Simulation summary

A boron–oxygen defect pair (B(Si)–Oᵢ) in 4H-SiC (space group #186) (4H polytype, charge 0, spin 1/2, on the hexagonal site of Si, about C1 symmetry, nucleus: C with 4 Si at 1.87 to 1.89 Å, 2.83 Å from the atom with the most spin, mean of 2 alike) was studied in r2SCAN on HSE06 geometries (remark: in a test radical the isotropic part was over 25% off the all-electron value), where its isotropic ¹³C hyperfine coupling constant equals 28.6 MHz and its dipolar ¹³C hyperfine coupling constant T (A∥ = a_iso + 2T) equals 4.75 MHz.